Calculated properties

PBEsol on HSE06 geometries run on wurtzite ZnO (space group P63mc), K on Zn's site, charge 0, spin 1/2, about Cs symmetry (remark: another electronic state than HSE06's) finished: total potassium spin population = 0.01 electrons, total oxygen spin population = 0.83 electrons, total zinc spin population = 0.16 electrons